Within DFT-PBE, ordered Ba0.5Sr0.5FCl (space group Imma) (ε_[001] = +1.5%, uniaxial) is found to have a hole mass (harmonic mean over directions) of 1.554 m_e, an energy relative to the unstrained cell of 0.419 meV/atom and a uniaxial stress, positive in tension of 0.492 GPa.

Within DFT-PBEsol, a nanosheet of In2SbI is found to have a hole mass (harmonic mean over directions) of 0.160 m_e.

Within DFT-r2SCAN, YIn3Ga2N6 (space group P3m1) is found to have a hole mass (harmonic mean over directions) of 1.202 m_e.

Within DFT-PBEsol, TiSiO4 (space group F-43m) (remark: doubtful) is found to have a hole mass (harmonic mean over directions) of 1.634 m_e.

Na2CoSnO4 (space group C2/m) (ε_biax = -1% in the (001) plane) was studied in DFT-r2SCAN (remark: doubtful), where its hole mass (harmonic mean over directions) equals 5.844 m_e.

Y3AlO6 (space group R3) was studied in DFT-PBEsol (remark: doubtful), where its hole mass (harmonic mean over directions) equals 2.139 m_e.

Within DFT (LDA), ScTaCl8 (space group P2) (remark: doubtful) is found to have a hole mass (harmonic mean over directions) of 1.547 m_e.

Within DFT-PBEsol, LaTeCl (space group P4/nmm) (-1.2% uniaxial strain along [110]) is found to have a hole mass (harmonic mean over directions) of 0.470 m_e, an energy relative to the unstrained cell of 1.358 meV/atom and a uniaxial stress, positive in tension of -1.291 GPa.